First-principles data

crystal  symmetry  case  functional  remark  result  measured
Al₃Fe₂Ca  P4/mmm, #123  -  r2SCAN+SOC  -  average DOS within approximately ±0.2 eV of the Fermi level 0.519 states/eV per atom; largest local spin magnetic moment μ_spin 2.374 Bohr magnetons; magnitude of the largest atomic orbital magnetic moment 0.039 Bohr magnetons  -
Al₂PtHf₆  P6̄2m, #189  -  PBEsol  -  lowest zone-center optical phonon frequency (negative if imaginary) 82.30 1/cm  -
PtLaSi  I4₁md, #109  -  WC  -  average volume per atom 21.9 Å³/atom  -
Ga₂Ag₂Ba  I4/mmm, #139  -  HSE06  -  calculated bandgap 0.00 eV  -
HfRh2Ni  P4/mmm  -  PBEsol  -  lowest zone-center optical phonon frequency (negative if imaginary) 136.7 1/cm  -
Hg₂Cu₄SiGeS₈  Pm, #6  -  r2SCAN  without LO-TO splitting  highest Γ-point phonon frequency 501 1/cm  -
L12 Ni₃Ge  Pm3̄m, #221  -  LDA  -  lowest zone-center optical phonon frequency (negative if imaginary) 173.8 1/cm  -
Cd₃MgBa₂Ge₄  C222, #21  (001) plane strained biaxially by -0.5%  PET-OMAD-S (machine-learned potential)  without LO-TO splitting  highest Γ-point phonon frequency 237 1/cm  -
In₃ZnSc₃Si₂  P6̄2m, #189  -  PBEsol  -  average volume per atom 19.2 Å³/atom  -
InPO₂  R3̄m, #166  -  SevenNet-l3i5 (machine-learned potential)  doubtful: it relaxed to a cell whose proportions differ from the given one's by over 8%  C44 21.92 GPa; Poisson's ratio (Voigt–Reuss–Hill average) 0.380; longitudinal acoustic velocity (polycrystalline average) 5.459 km/s; aggregate shear-wave velocity V_S 2.405 km/s; elastic Debye temperature θ_D 324.3 K  -
CdMgBaSb₂  F222, #22  -  MACE-MPA-0 (machine-learned potential)  -  average volume per atom 31.8 Å³/atom  -
BiGaS₃  P2₁/m, #11  -  vdW-DF3-opt1  doubtful: it relaxed to a cell whose proportions differ from the given one's by over 8%  electron effective mass 0.81 m_e  -
beta-Si₃N₄  -  +3.38% shear, axes [0001] and [112̄0]  GFN1-xTB (tight binding)  -  lowest zone-center optical phonon frequency (negative if imaginary) 146.3 1/cm  -
dolomite MgCaC₂O₆  -  +0.5% uniaxial strain parallel to [0001]  r2SCAN  -  calculated smallest valence-to-conduction band gap at the same k-point 6.155 eV  -
Na₂RbBN₂  I4/mmm, #139  -  PBEsol  without LO-TO splitting  highest Γ-point phonon frequency 1655 1/cm  -
TiTeHBr  R3m, #160  in the unit cell of ZrTeHBr  r2SCAN+D3(BJ)  -  calculated bandgap 1.17 eV  -
MgO  R3m, #160  -  BEEF-vdW  -  formation energy per atom -2.74 eV/atom  MgO (Fm-3m): formation enthalpy = -601.6 kJ/mol (298 K, microcrystal)
YRu2Sb2  I4/mmm  -  revTPSS  -  formation energy per atom -0.44 eV/atom  -
Bi₂MgTe₄  R3̄m, #166  -  optB86b-vdW  -  orientationally averaged effective hole mass (harmonic average) 0.203 m_e  -
In₂HgZnF₁₀  P1̄, #2  -  HSE06  -  density ρ 5.323 g/cm3; mean NN distance 2.049 Å; a-axis length 5.289 Å; b-axis lattice constant 5.810 Å; c-axis lattice parameter 8.022 Å; mean bond length at the Zn site for 6-fold coordination 2.055 Å  -
Al₃CuNi₂  Cmmm, #65  -  PET-OMat-S (machine-learned potential)  -  lowest zone-center optical phonon frequency (negative if imaginary) 74.75 1/cm  -
Ti₂HfPb₃O₉  P4mm, #99  -  MACE-MPA-0 (machine-learned potential)  -  C44 6.12 GPa; Poisson's ratio (Voigt–Reuss–Hill average) 0.356; longitudinal acoustic velocity (polycrystalline average) 3.519 km/s; aggregate shear-wave velocity V_S 1.663 km/s; elastic Debye temperature θ_D 228.9 K  -
CuBO₂  I4̄2d, #122  -  r2SCAN  -  formation energy per atom -1.60 eV/atom  -
Hf2MnAu  P4/mmm  -  PET-OMat-S (machine-learned potential)  -  bulk modulus K 142 GPa  -
GaPtV  P6₃/mmc, #194  -  PET-OMat-S (machine-learned potential)  not the ground state  C44 34.70 GPa; Poisson's ratio (Voigt–Reuss–Hill average) 0.358; longitudinal acoustic velocity (polycrystalline average) 4.428 km/s; aggregate shear-wave velocity V_S 2.082 km/s; elastic Debye temperature θ_D 284.3 K  -
CuSr  Cmcm, #63  -  SevenNet-0 (machine-learned potential)  without LO-TO splitting  highest Γ-point phonon frequency 168 1/cm  -
InBSb2  P-4m2  +2% uniaxial strain along [100]  PET-OMat-S (machine-learned potential)  without LO-TO splitting  highest Γ-point phonon frequency 477 1/cm  -
Ga₂InN₃  Imm2, #44  (100) plane strained biaxially by +2%  r2SCAN  -  E(ε) − E(0) 11.28 meV/atom; mean in-plane stress σ_∥ (positive = tensile) 7.112 GPa  -
VNbCuO₆  P1, #1  -  PBEsol+DMFT  -  maximum dynamically screened moment of a d shell in the paramagnetic state 0.788 Bohr magnetons; largest instantaneous d-electron local moment 1.449 Bohr magnetons  -
TlHSe  P1̄, #2  -  HSE06+D3  -  calculated bandgap 1.06 eV  -
YNaO₂  P6₃/mmc, #194  +2% uniaxial strain parallel to [112̄0]  LDA  -  lowest zone-center optical phonon frequency (negative if imaginary) 35.44 1/cm; ⟨ε_∞⟩ 3.639; direction-averaged n(0) 1.907  -
La2GaSi  Pmc21  -  r2SCAN  -  density ρ 5.802 g/cm3; mean NN distance 2.888 Å; a-axis length 4.137 Å; b-axis lattice constant 6.090 Å; c-axis lattice parameter 8.532 Å; average distance from the Ga site to its 2 nearest neighbors 2.582 Å  -